{"compound": "tetragonal Mg6O7Zn", "space_group": "I4/mmm", "method": "vdW-DF-cx", "m_e* [m_0]": 0.41}
{"compound": "cubic Al2RuTi", "space_group": "F-43m", "method": "MGGAC", "m_e* [m_0]": 0.47}
{"compound": "rhombohedral Ba2HgO3", "space_group": "R-3m", "method": "mTASK", "m_e* [m_0]": 1.50}
{"compound": "tetragonal Mg4OSb2", "space_group": "I4/mmm", "method": "MS-PBEl", "m_e* [m_0]": 0.24}